PtTa₄ (space group No. 87), (100)-oriented surface, thickness t = 7.1 Å by GGA-PBEsol -> E_surf 2.69 J m⁻²